First-principles data

## Sn₃In₄Ba₂Ge (P-4m2, #115)
r²SCAN results
Ge 4p PDOS per atom integrated over occupied states: 3.0
mean energy of the filled germanium 4p states measured from the Fermi level: -2.46 eV

## MgIn2S4 (I-42m)
r2SCAN+rVV10 results
In 5s PDOS per atom integrated over occupied states: 0.9
occupied In 5s band center relative to the valence band maximum: -5.88 eV
In 5p PDOS per atom integrated over occupied states: 1.5
S 3p PDOS per atom integrated over occupied states: 4.8
occupied S 3p band center relative to the valence band maximum: -1.76 eV

## Rh₂EuSi₂ (I4/mmm, #139)
r²SCAN results
Eu 5d PDOS per atom integrated over occupied states: 1.8
mean energy of the filled europium 5d states measured from the Fermi level: -3.60 eV
Eu 4f PDOS per atom integrated over occupied states: 6.7
mean energy of the filled europium 4f states measured from the Fermi level: -0.39 eV
Rh 4d PDOS per atom integrated over occupied states: 8.3
mean energy of the filled rhodium 4d states measured from the Fermi level: -3.35 eV

## MnHf₆Te₂ (P-62m, #189)
r²SCAN results
Hf 5d PDOS per atom integrated over occupied states: 3.2
mean energy of the filled hafnium 5d states measured from the Fermi level: -2.20 eV
Mn 3d PDOS per atom integrated over occupied states: 5.8
mean energy of the filled manganese 3d states measured from the Fermi level: -2.31 eV
Te 5s PDOS per atom integrated over occupied states: 1.5
mean energy of the filled tellurium 5s states measured from the Fermi level: -13.60 eV

## Cu₅Ba₂F₁₄ (C2/c, #15)
r2SCAN+U results
Ba 5p PDOS per atom integrated over occupied states: 6.0
occupied Ba 5p band center relative to the valence band maximum: -9.63 eV
Cu 3d PDOS per atom integrated over occupied states: 9.1
occupied Cu 3d band center relative to the valence band maximum: -2.83 eV
F 2p PDOS per atom integrated over occupied states: 5.7
occupied F 2p band center relative to the valence band maximum: -2.88 eV

## Au₂Sr₃P₄ (C2/m, #12)
r²SCAN results
Au 5d PDOS per atom integrated over occupied states: 9.6
mean energy of the filled gold 5d states measured from the Fermi level: -6.01 eV
P 3p PDOS per atom integrated over occupied states: 4.1
mean energy of the filled phosphorus 3p states measured from the Fermi level: -4.18 eV

## Hg₂Rb₃Cl₂F₅ (I4/mmm, #139)
r²SCAN results
Rb 4p PDOS per atom integrated over occupied states: 6.0
occupied Rb 4p band center relative to the valence band maximum: -8.94 eV
Hg 5d PDOS per atom integrated over occupied states: 9.9
occupied Hg 5d band center relative to the valence band maximum: -4.62 eV
Cl 3p PDOS per atom integrated over occupied states: 5.7
occupied Cl 3p band center relative to the valence band maximum: -1.69 eV

## K₁₂Cs₂Se₇ (P-6, #174)
r2SCAN+rVV10 results
Cs 5p PDOS per atom integrated over occupied states: 6.0
occupied Cs 5p band center relative to the valence band maximum: -8.57 eV
K 3p PDOS per atom integrated over occupied states: 6.0
occupied K 3p band center relative to the valence band maximum: -13.50 eV
Se 4p PDOS per atom integrated over occupied states: 5.4
occupied Se 4p band center relative to the valence band maximum: -0.49 eV

## elpasolite InNaK₂F₆
r²SCAN results
F 2p PDOS per atom integrated over occupied states: 5.7
occupied F 2p band center relative to the valence band maximum: -0.82 eV

## Y2CoC (Immm)
r2SCAN+rVV10 results
Y 4d PDOS per atom integrated over occupied states: 2.0
mean energy of the filled yttrium 4d states measured from the Fermi level: -1.90 eV
Co 3d PDOS per atom integrated over occupied states: 7.7
mean energy of the filled cobalt 3d states measured from the Fermi level: -2.42 eV
C 2p PDOS per atom integrated over occupied states: 3.4
mean energy of the filled carbon 2p states measured from the Fermi level: -3.56 eV

## La2Ni2Cu3 (C2/m)
r²SCAN results
Cu 3d PDOS per atom integrated over occupied states: 9.7
mean energy of the filled copper 3d states measured from the Fermi level: -3.20 eV

## Zn₂Sc₅Te (I4/mcm, #140)
r²SCAN results
Te 5p PDOS per atom integrated over occupied states: 4.6
mean energy of the filled tellurium 5p states measured from the Fermi level: -4.80 eV